First-principles data

Zn2Si2AsP3 (space group C2)
functional: HSE06
calculated energy gap: 1.88 eV

CaBi4S7 (space group Cm)
functional: r²SCAN+rVV10
V/N: 25.6 Å^3/atom

Ag2 Cd1 S4 Si1 (space group I-42m)
functional: r2SCAN
theoretical density: 4.51 g cm⁻³
signed distance to the hull of all other phases (positive above): 14 meV per atom
cohesive energy Ec: 3.47 eV atom⁻¹

Ba1 O11 Ti5 (space group P2_1/c)
functional: r2SCAN
net spin moment: 0.00 Bohr magnetons per atom

N2 Zr5(510) (space group C2/c)
functional: r2SCAN
specific surface energy: 1.86 J m-2

Ag1 Mn1 O2 (space group C2/m)
functional: r²SCAN+U
theoretical density: 6.42 g cm⁻³
signed distance to the hull of all other phases (positive above): -12 meV per atom

Ca1 In1 Pd1 (space group Pnma)
functional: r2SCAN
V/N: 22.6 Å^3/atom

ordered Mg0.5Zn0.5Te (space group P-4m2)
functional: r²SCAN+rVV10
theoretical density: 4.66 g cm⁻³
signed distance to the hull of all other phases (positive above): 21 meV per atom
cohesive energy Ec: 2.89 eV atom⁻¹